Computed values

crystal; space group; theory; remark; magnetic moment per atom [μB per atom]
BaAg2SnS4; I222; HSEsol; -; 0.00
tetragonal PdBi2; -; PBE; -; 0.00
MnNi6BeTe; Amm2; r2SCAN+rVV10; the magnetic order is undecided; 0.67
BaAl2; Fd-3m; r2SCAN+rVV10; -; 0.00
CoScTaO5; Cmc2_1; PBE; -; 0.00
TiRhGe; F-43m; r2SCAN; -; 0.31
La2Fe2Co12Zn3; Cm; r2SCAN; -; 1.31
Rh2IrPt; P3m1; r2SCAN; -; 0.00
La2PtN2; I4/mmm; r2SCAN; -; 0.00
FeSc2CrN4; C2; r2SCAN+rVV10; -; 0.00
Hf3Ni3Sb4; I-43d; r2SCAN; -; 0.00
PdGeI6; R3; rev-vdW-DF2; -; 0.00
BaLu2ThO6; Pmc2_1; HSE06; -; 0.00
CuAs2Cl; C2/m; r2SCAN; -; 0.00
spinel Co2TiO4; Fd-3m; HSE06; -; 0.86
NaMnInS3; Cmcm; r2SCAN; -; 0.00
Li2ZrN2; P-3m1; PBE; -; 0.00
Ti3Ta2Al15; Fmmm; PBE; -; 0.00
Rb2NiMn2O6; C2/m; r2SCAN; the magnetic order is undecided; 0.36
Li2MnF4; Cmmm; PBE; -; 0.00
Li2S; P63/mmc; r2SCAN; -; 0.00
La2GaGe2; Cmcm; r2SCAN; -; 0.11
La5CuGe3; P6_3/mcm; r2SCAN; -; 0.20
β-Ag2Se; -; PBE; -; 0.00